{"compound": "Be2NbN3", "space_group": "P-3m1", "method": "DFT-r2SCAN", "mass density [g/cm3]": 4.59, "energy relative to competing phases [meV per atom]": 183, "cohesive energy (E_coh) [eV per atom]": 5.70}
{"compound": "Ag3Au5S4", "space_group": "P1", "method": "r2SCAN+rVV10", "mass density [g/cm3]": 9.59, "energy relative to competing phases [meV per atom]": 1, "cohesive energy (E_coh) [eV per atom]": 3.51}
{"compound": "monoclinic Mg10Si2Sb2Te3", "space_group": "C2", "method": "DFT-PBE", "mass density [g/cm3]": 3.14, "energy relative to competing phases [meV per atom]": 45, "cohesive energy (E_coh) [eV per atom]": 2.60}
{"compound": "trigonal SrSc4HfN6", "space_group": "P-3m1", "method": "DFT-r2SCAN", "mass density [g/cm3]": 5.87, "energy relative to competing phases [meV per atom]": 96, "cohesive energy (E_coh) [eV per atom]": 6.31}
{"compound": "zinc blende NaCl", "method": "DFT-PBE", "mass density [g/cm3]": 1.59, "cohesive energy (E_coh) [eV per atom]": 3.04, "expt.": "NaCl (Fm-3m): cohesive energy = 640 kJ/mol (enthalpy of atomization); NaCl (halite, Fm-3m): density = 2.17 g/cm³ (from specific gravity)"}
{"compound": "MnTcO3", "space_group": "Pnma", "method": "r2SCAN+U", "mass density [g/cm3]": 6.21}
{"compound": "orthorhombic BaTi2O5", "space_group": "Pmmn", "method": "DFT-r2SCAN", "mass density [g/cm3]": 4.32, "cohesive energy (E_coh) [eV per atom]": 6.56, "expt.": "BaTi2O5 (monoclinic, C2): density = 5.2 g/cm³ (single crystal)"}
{"compound": "Cs2CdI4", "space_group": "I-42m", "method": "r2SCAN+rVV10", "mass density [g/cm3]": 4.51, "cohesive energy (E_coh) [eV per atom]": 2.56}
{"compound": "hexagonal Ti3Al4", "space_group": "P-6m2", "method": "DFT-r2SCAN", "mass density [g/cm3]": 3.72, "energy relative to competing phases [meV per atom]": 116, "cohesive energy (E_coh) [eV per atom]": 4.40, "density of states at the Fermi energy [per eV per atom]": 0.64}
{"compound": "tetragonal AgIn5Se8", "space_group": "P-42m", "method": "DFT-PBE", "mass density [g/cm3]": 5.18, "energy relative to competing phases [meV per atom]": -1, "cohesive energy (E_coh) [eV per atom]": 3.01}
{"compound": "pyrite-type OsSe2", "method": "DFT-r2SCAN", "mass density [g/cm3]": 10.84, "energy relative to competing phases [meV per atom]": -269, "cohesive energy (E_coh) [eV per atom]": 4.66, "expt.": "cohesive energy = 4.42 eV per atom (heats of formation)"}
{"compound": "hexagonal InCrSe2", "space_group": "P63/mmc", "method": "DFT-r2SCAN", "mass density [g/cm3]": 5.94, "energy relative to competing phases [meV per atom]": 63, "cohesive energy (E_coh) [eV per atom]": 3.38, "density of states at the Fermi energy [per eV per atom]": 0.22}
{"compound": "orthorhombic CuZnGaS3", "space_group": "C2221", "method": "DFT-r2SCAN", "mass density [g/cm3]": 4.32, "energy relative to competing phases [meV per atom]": 3, "cohesive energy (E_coh) [eV per atom]": 3.64}
{"compound": "orthorhombic TiSi5O12", "space_group": "I222", "method": "DFT-r2SCAN", "mass density [g/cm3]": 2.58, "energy relative to competing phases [meV per atom]": 45, "cohesive energy (E_coh) [eV per atom]": 6.48}
{"compound": "tetragonal LaVO4", "space_group": "I41/amd", "method": "DFT-r2SCAN", "mass density [g/cm3]": 4.62, "cohesive energy (E_coh) [eV per atom]": 6.61}
{"compound": "TcH", "space_group": "P63/mmc", "method": "DFT-r2SCAN", "mass density [g/cm3]": 10.31, "energy relative to competing phases [meV per atom]": -6, "cohesive energy (E_coh) [eV per atom]": 4.37, "density of states at the Fermi energy [per eV per atom]": 0.33}